With r2SCAN, we obtain for SrLa3Au4 (P4/mmm) an average interband contribution to Im(ε) in the 800–2500 nm range of 24.